Compound & Space group & Functional & Lowest zone-center optical phonon frequency (negative if imaginary) [1/cm] \\
\hline
cubic Ti$_5$W$_3$ & Im-3m, No. 229 & PET-OMat-S (machine-learned potential) & -70.00 \\